Q: What does r2SCAN, from the elastic constants give for Te3 Y2 in Fddd?
A: The compressional wave speed in the polycrystal is 3.45 km s⁻¹, the transverse elastic wave velocity vt of the polycrystalline material is 2.05 km s⁻¹ and the elastic Debye temperature is 205 K.